Computed values

Q: What does RPBE ΔSCF on r2SCAN+rVV10 geometries give for a surface Ta atom (bonded to 3 N, and to O and C of the adsorbate; level with the adsorbate-free surface's top heavy atom; Ta-N 2.22 to 2.26 Å, Ta-adsorbate O 2.22 Å, Ta-adsorbate C 2.25 Å) beside reacted acetic acid (split into C2H3O (on Ta), O (on Ta) and H (on Ta)) on bare θ-TaN(0001), ending in Ta (coverage 1.12 × 10¹⁴ cm⁻²) (remark: its lab check passed, but had no case like this; the surface is metastable, as it has a lower form; other products may be lower)?
A: The core-level Ta 4f7/2 binding-energy shift (relative to the substrate's own line) is -0.56 eV.